First-principles data

Sc3C2Sb (P63/mmc), neutral Sc vacancy (3-fold site), 36-atom cell | r²SCAN+SOC | density of electronic states g(E) within roughly 0.4 eV on either side of the Fermi level: 0.522 states/eV per atom